Simulation summary

formula & space group & system & functional & remark & result \\
\hline
Nb$_{3}$Rh$_{7}$ (100) surface & C2/m & 13.7 Å thick film & HSE06 hybrid DFT & - & calculated band gap 0.00 eV \\
D022 TiAl3 & I4/mmm & Mg substituting for Ti, 11.1% Mg & DFT (PBEsol) & - & DOS within ~0.4 eV of E$_{F}$ 0.436 states/eV per atom \\
AlInN$_{2}$ & Cmmm & - & vdW-DF-cx & - & Debye temperature from elastic constants 475.2 K \\
LaYInGa (110) surface & P4mm & 13.0 Å thick film & HSE06 hybrid DFT & - & DOS within ~0.2 eV of E$_{F}$ 0.525 states/eV per atom \\
Co5Se8 & I-4m2 & neutral O interstitial, 26-atom cell, Co-rich & HSE06 hybrid DFT & doubtful: it includes the strain energy of another functional's geometry & formation energy 0.51 eV \\
HfNi$_{2}$Si$_{2}$ & I4/mmm & Cu at the Ni position (CuNi), with 10% copper & DFT (PBEsol) & - & DOS within ~0.4 eV of E$_{F}$ 0.501 states/eV per atom \\
Sc$_{5}$PdNi$_{4}$ (110) surface & P4/mmm & 8.9 Å thick film & DFT (PBEsol) & - & work function 3.54 eV \\
In$_{5}$AlP$_{6}$ & Pmm2 & neutral Al-on-In antisite defect (AlIn) (site 3 of 3), 24-atom host supercell & PBE0 & - & calculated largest energy gap near the Fermi level 2.421 eV; calculated HOMO-LUMO gap 2.421 eV \\
In$_{3}$Al$_{5}$N$_{6}$P$_{2}$ & P3m1 & Mg at the Al position (MgAl) (site 2 of 5), 1/15 substitution & r2SCAN+SOC & - & DOS within ~0.4 eV of E$_{F}$ 0.072 states/eV per atom \\
Mo2GaB & P63/mmc & neutral Mo vacancy, 32-atom cell, from the pure elements & LAK & doubtful: it includes the strain energy of another functional's geometry & formation energy 2.43 eV \\
CoRuP2 & P21/m & (001) surface, 5.8 Å film & r2SCAN meta-GGA & doubtful & DOS within ~0.2 eV of E$_{F}$ 0.737 states/eV per atom \\
KLiCrO4 & I-4 & - & HLE16 & - & calculated minimum direct band gap 2.999 eV \\
InGa$_{2}$P$_{3}$ & P$\bar{4}$m2 & neutral In vacancy (VIn), 24-atom host supercell & HSE06 hybrid DFT & doubtful: the moment doesn't fit the electron count, so bands are partly filled on this k-mesh & calculated largest energy gap near the Fermi level 1.080 eV; calculated HOMO-LUMO gap 0.000 eV; total spin moment per cell 0.750 μ_B; maximum site-projected spin moment 0.085 μ_B \\
Pt6Pd5Ga & Immm & (001) surface, 5.8 Å film & DFT (PBEsol) & - & E$_{surf}$ 2.06 J m⁻² \\
W$_{2}$MoN$_{3}$ & P$\bar{6}$m2 & - & MS2 & - & DOS within ~0.4 eV of E$_{F}$ 0.520 states/eV per atom \\
elpasolite Cs$_{2}$NaUCl$_{6}$ & - & - & DFT (PBEsol) & - & Poisson's ratio from the Hill-averaged bulk and shear moduli 0.282; longitudinal wave speed c$_{L}$ in a polycrystal 2.910 km s⁻¹; polycrystalline transverse sound velocity 1.604 km s⁻¹; Debye temperature from elastic constants 167.8 K \\